Computed values

second intermediate in the aqueous cleavage of the Si-O bond of Si(NH2)2(OH)-OSiH3 (a cluster model of silicon oxynitride) by HF2⁻ with NH4⁺, 3 further explicit waters, etchant at 1 mol/L, its parts already together, associative path; at this point: adduct
functional: B3LYP-D4/C-PCM
d(Si–O) for the bond to the leaving group: 1.633 Å
Si-F bond length (entering group): 1.646 Å
angle of the new bond relative to the bond to the leaving group: 116 °

a-In-Ga-O (cation ratio In:Ga = 1:5), In atom (neighbours O at 2.11, 2.14, 2.16 and 2.19 Å; H at 2.33 Å; nearest metal Ga at 2.85 Å; 2.17 Å from the defect) with the most spin in its sphere at an O vacancy with one H 2.8 Å away (charge 0; as H on metal; the missing O was bonded to 1 In and 2 Ga; the metals nearest to the vacant site are Ga at 2.1 Å, In at 2.2 Å, Ga at 2.6 Å, In at 2.8 Å and Ga at 3.2 Å)
functional: DFT (r2SCAN)
remark: not checked against measurements; a learned potential made the glass; this method's Ga and In couplings were 30 to 70% too small in two measured radicals; the isotropic part lacks core polarization; this form is never the stable one in HSE06
isotropic hyperfine constant A_iso of ¹¹⁵In: 4606 MHz
principal value of A(¹¹⁵In) with the smallest magnitude: 4528 MHz
¹¹⁵In A-tensor principal value (middle by absolute value): 4537 MHz
¹¹⁵In A-tensor principal value (largest by absolute value): 4754 MHz